| formula | symmetry | system | functional | remark | surface energy [J/m2] |
|---|---|---|---|---|---|
| (110)-oriented B2 nickel monoaluminide surface | Pm-3m | 10.2 Å film | PW91 | doubtful: it includes the strain energy of another functional's geometry | 1.5 |